DFT (PBEsol) predicts that ScZr$_2$Ni$_2$ (100) (P4/mbm, no. 127) (film thickness 7.3 Å) has a calculated band-gap energy of 0.0 eV.
HSE06 hybrid DFT gives Ag$_2$InBSe$_4$ (I-4, no. 82) a calculated band-gap energy of 1.5 eV.